Simulation summary

amorphous InGaZnO4 (a-InGaZnO4), In atom (neighbours O at 2.15, 2.15, 2.28, 2.28 and 2.43 Å; nearest metal Zn at 2.98 Å; 1.89 Å from the defect) with the most spin in its sphere at an O vacancy (charge +1; the missing O was bonded to 1 In, 1 Ga and 1 Zn; nearest metals In at 1.9 Å, Zn at 2.1 Å, Ga at 2.3 Å, In at 3.0 Å and In at 3.4 Å) | HSE06 on r2SCAN geometries (remark: not checked against measurements; a learned potential made the glass; it may ionize in a larger cell; this method's Ga and In couplings were 30 to 70% too small in two measured radicals; the isotropic part lacks core polarization; this form is never the stable one in HSE06) | A_iso(¹¹⁵In): 3824 MHz | principal hyperfine parameter A_ii of ¹¹⁵In (smallest in magnitude): 3772 MHz | principal value of A(¹¹⁵In) with the second-largest magnitude: 3774 MHz | principal value of A(¹¹⁵In) with the largest magnitude: 3928 MHz